Simulation summary

Within r2SCAN+rVV10, RuO4 [P-43n] is found to have a nearest neighbours (Ru–O) of 1.68 Å.
Within r2SCAN+U, trigonal nickel tantalate [P321] is found to have an effective density of valence states at 300 K of 5.8e+19 per cm³, a distance to the next valence band of its spin of 0.11 eV and a distance to the valence top of the other spin of 0.22 eV.
Fe6RhPt5 [Immm] was studied in r2SCAN, where its resistivity times mean free path along worst axis equals 10.5 ×10⁻¹⁶ Ω m² and its spin polarisation of current equals 42 %.
Within r2SCAN, monoclinic PaRbI<sub>6</sub> [C2/m] is found to have a r2SCAN gap without the coupling of 1.37 eV.
orthorhombic NpAuNaTe<sub>3</sub> [Cmcm] was studied in r2SCAN+rVV10, where its electron mass (along a) equals 1.6 m_e, its electron mass (along c) equals 3.2 m_e and its electron mass (along b) equals 6.2 m_e.
monoclinic MnMg<sub>2</sub>N<sub>2</sub> [C2/m] was studied in r2SCAN, where its shear modulus equals 70.6 GPa, its Young's modulus equals 173 GPa, its Poisson ratio equals 0.23, its density equals 3.69 g/cm³, its hydrostatic bulk modulus equals 95.6 GPa and its universal anisotropy index equals 0.91.
Within r2SCAN, tetragonal Sn<sub>4</sub>PtRh<sub>3</sub>Ba<sub>2</sub> [P-4m2] is found to have a permittivity at 633 nm (ε1) of -5.4 and a permittivity at 633 nm (ε2) of 12.
Within r2SCAN, monoclinic PtMg<sub>8</sub>Ge<sub>2</sub> [C2/m] is found to have an energy of formation of -0.32 eV per atom.
Within r2SCAN+rVV10, rhombohedral BiAu<sub>2</sub>Sb [R-3m] is found to have a resistivity times mean free path along worst axis of 8.82 ×10⁻¹⁶ Ω m².
Within HSE06, tetragonal MgNa<sub>2</sub>SiSe<sub>4</sub> [I-4] is found to have a calculated least direct gap of 3.54 eV and a calculated band gap with spin-orbit coupling of 3.49 eV.
Within r2SCAN, orthorhombic Pd<sub>3</sub>Mg<sub>2</sub>Si [Cmmm] is found to have a volume of 15.0 Å³ per atom.
Within r2SCAN, UAl2Si [P4/mmm] is found to have a states at Fermi level with spin-orbit coupling of 0.51 per eV per atom.
monoclinic SnAu<sub>2</sub>Ag<sub>8</sub> [C2/m] was studied in r2SCAN, where its permittivity at 633 nm (ε1) equals -18 and its permittivity at 633 nm (ε2) equals 8.3.
orthorhombic PdCaSr [Pnma] was studied in r2SCAN, where its field gradient Vzz (Sr) equals -2.22 ×10²¹ V/m², its field gradient's asymmetry (Sr) equals 0.26, its quadrupole coupling size (Sr) equals 16.3 MHz, its highest NQR line (Sr) equals 2.71 MHz, its field gradient Vzz (Ca) equals 0.35 ×10²¹ V/m² and its field gradient's asymmetry (Ca) equals 0.47.
Within r2SCAN+U, TiTa3(PO4)6 [P1] is found to have an other spins edge below the valence band top of 3.09 eV and an other spins edge above the conduction band bottom of 0.01 eV.
tetragonal BiZnAu<sub>6</sub> [P4/mmm] was studied in r2SCAN (remark: elastically unstable), where its density equals 16.2 g/cm³.
Within r2SCAN+U, monoclinic Ba<sub>2</sub>CuP<sub>2</sub>O<sub>8</sub> [C2/m] is found to have a mean field temperature of 39 K, a Curie Weiss temperature of -40 K, a magnon bandwidth of 20 meV and a fastest magnon speed of 16 km/s.
Within r2SCAN, orthorhombic Al<sub>4</sub>CoZr [Pmma] is found to have a reflectance (450 nm) of 50 %, a reflectance (550 nm) of 51 %, a reflectance (633 nm) of 57 % and a reflectance (650 nm) of 58 %.
LaRhPtAl5 [Imm2] was studied in r2SCAN, where its plasma frequency equals 4.75 eV, its rms Fermi velocity equals 6.99 ×10⁵ m/s, its resistivity times mean free path equals 16.5 ×10⁻¹⁶ Ω m², its lowest plasma frequency equals 3.89 eV, its highest plasma frequency equals 5.26 eV and its resistivity times mean free path along best axis equals 13.4 ×10⁻¹⁶ Ω m².
La2AgIn [Pmm2] was studied in r2SCAN, where its states at the Fermi level per eV per atom of its element (La 5d) equals 1.30, its states at the Fermi level per eV per atom of its element (La 4f) equals 0.14, its states at the Fermi level per eV per atom of its element (Ag 4d) equals 0.10, its states at the Fermi level per eV per atom of its element (In 5s) equals 0.045 and its states at the Fermi level per eV per atom of its element (In 5p) equals 0.63.
PaS3 [P21/m] was studied in r2SCAN+rVV10, where its bulk over shear modulus equals 1.89, its longitudinal sound speed equals 3.44 km/s, its transverse sound speed equals 1.92 km/s, its mean sound speed equals 2.13 km/s, its Debye temperature equals 224 K and its minimum lattice thermal conductivity equals 0.50 W/(m K).
tetragonal Zn<sub>3</sub>Au<sub>2</sub>AgSc<sub>2</sub> [P-4m2] was studied in r2SCAN, where its colour CIELAB (L*) equals 76, its colour CIELAB (a*) equals 7, its colour CIELAB (b*) equals 13 and its colour CIELAB (C*) equals 15.
Within r2SCAN+U, cubic WNaRb<sub>2</sub>F<sub>6</sub> [Fm-3m] is found to have an electron density of states mass of 0.32 m_e, an effective density of conduction states at 300 K of 4.4e+18 per cm³, a distance to the next conduction band of its spin of 2.33 eV, a distance to the conduction bottom of the other spin of 0.41 eV, a hole mass of 11 m_e and a hole density of states mass of 19 m_e.
cubic ZnAuPtTi [F-43m] was studied in r2SCAN, where its states at the Fermi level per eV per atom of its element (Ti 3d) equals 1.58, its states at the Fermi level per eV per atom of its element (Pt 5d) equals 0.33, its states at the Fermi level per eV per atom of its element (Au 5d) equals 0.17 and its states at the Fermi level per eV per atom of its element (Zn 3d) equals 0.007.
Within r2SCAN+rVV10, C4H6FN3Zn [I-42d] is found to have a bulk over shear modulus of 3.62, a longitudinal sound speed of 5.08 km/s, a transverse sound speed of 2.28 km/s, a mean sound speed of 2.57 km/s, a Debye temperature of 361 K and a minimum lattice thermal conductivity of 1.2 W/(m K).
Within r2SCAN+rVV10, La6Ge2TeSe3 [C2/m] is found to have a mean Bader basin volume (La) of 23.9 Å³, a mean Bader basin volume (Ge) of 36.8 Å³, a mean Bader basin volume (Te) of 40.4 Å³ and a mean Bader basin volume (Se) of 34.7 Å³.
Ba2SrBi2 [Ibam] was studied in r2SCAN+rVV10, where its energy above hull equals 62 meV/atom, its cohesive energy equals 3.39 eV/atom, its density equals 5.64 g/cm³ and its formation energy with spin-orbit coupling equals -1.081 eV/atom.
Within r2SCAN, tetragonal CuPt<sub>9</sub>Sb<sub>2</sub> [P4/mmm] is found to have a plasma frequency of 2.45 eV, a rms Fermi velocity of 2.71 ×10⁵ m/s, a resistivity times mean free path of 24.4 ×10⁻¹⁶ Ω m², a lowest plasma frequency of 2.16 eV, a highest plasma frequency of 2.58 eV and a resistivity times mean free path along best axis of 22.3 ×10⁻¹⁶ Ω m².
orthorhombic IrHf [Cmcm] was studied in r2SCAN, where its nearest neighbours (Hf–Ir) equals 2.69 Å.
Within r2SCAN, tetragonal Rh<sub>5</sub>MoMg<sub>4</sub> [P4/mmm] is found to have a colour CIELAB (L*) of 81, a colour CIELAB (a*) of -1, a colour CIELAB (b*) of 4 and a colour CIELAB (C*) of 4.
Within r2SCAN, Ba3InGaSi2 [Imm2] is found to have a permittivity at 633 nm (ε1) of 8.8 and a permittivity at 633 nm (ε2) of 14.
rhombohedral Ta<sub>2</sub>GeC [R3m] was studied in r2SCAN, where its volume equals 14.1 Å³ per atom.